First-principles data

Mo2CuK3O8 in C2/c, compare: mixture by DFT (PBEsol) -> electronic band gap from the PBE functional revised for solids (PBEsol) 1.93 eV